Crystal; System; Functional; TS distance between the two Sb atoms that become bonded [angstrom]; d(Si–Cl) at the TS (bond formed) [angstrom]; Transition-state interatomic distance of the Sb–Si bond broken in the reaction [angstrom]; Transition-state interatomic distance of the Sb–Cl bond broken in the reaction [angstrom]; Lower bound on the magnitude of the imaginary frequency at the transition state [1/cm]
α-cristobalite SiO2(101) with single silanols (one OH per surface Si) at 4.9 per nm²; "reaction O-SbCl2* + Sb(SiMe3)3 → O-SbCl(Sb(SiMe3)2)* + SiMe3Cl (ligand swap with a co-reactant; following O-H* + SbCl3 → O-SbCl2* + HCl; the grafted Sb is bonded to one O of the surface), 1.63 nm² surface cell"; r2SCAN+rVV10; 2.84; 2.44; 3.04; 2.97; 104